Simulation summary

formula	space group	system	method	electron affinity [eV]
Sr3Ti2O5F4	I4/mmm	(101) surface, ending in F over Sr, from the bulk band edges	r²SCAN	3.26